Computed values

| Compound | Symmetry | Functional | Magnetic moment [μ_B/atom] |
|---|---|---|---|
| Y2Mg3Rh8Bi3 intermetallic | Pm-3m | r2SCAN | 0.11 |
| Li2RhCdIn intermetallic | R-3m | r2SCAN+rVV10 | 0.00 |
| lanthanum molybdenum oxide (LaMoO3) | Pnma | r2SCAN+U | 0.00 |
| rubidium niobium nitride (RbNbN2) | P4_12_12 | PBE | 0.00 |
| CPNF2 | P21/m | r2SCAN+rVV10 | 0.00 |
| silver copper fluoride (AgCuF3) | C2/c | r2SCAN | 0.00 |
| KBPO4F | Cc | r2SCAN0 | 0.00 |
| BaLaInO4 | P21 | r2SCAN | 0.00 |
| NaCuSiF6 | P-31c | r2SCAN | 0.00 |
| IrPSe | P2_13 | rev-vdW-DF2 | 0.00 |
| Sn(TeO3)2 | P-3 | PBE | 0.00 |
| KClO4 | I4_1/a | rev-vdW-DF2 | 0.00 |
| Na4Sr2O(PO4)2 | I4/m | r2SCAN | 0.00 |
| KBaBi | F-43m | r2SCAN | 0.00 |
| CaPt3Be2 intermetallic | P6/mmm | r2SCAN | 0.00 |
| thallium lead hafnium selenide (Tl2PbHfSe4) | C2/c | r2SCAN+rVV10 | 0.00 |
| Ac6Mn4P4O7 | P-4m2 | r2SCAN | 0.00 |
| RbSb4F13 | P1 | r2SCAN+D3 | 0.00 |
| calcium manganese chloride (CaMnCl4) | I4_1/a | r2SCAN+U+rVV10 | 0.00 |
| Sn2P2S6 | Cm | r2SCAN+rVV10 | 0.00 |
| lithium uranium fluoride (Li2UF8) | I4/mmm | r2SCAN | 0.00 |
| BaVN2Br | C2221 | r2SCAN+rVV10 | 0.00 |
| Lu2CuSe3Cl | R3m | r2SCAN+rVV10 | 0.00 |
| calcium platinum boride (Ca2Pt9B5) | P-6m2 | r2SCAN | 0.00 |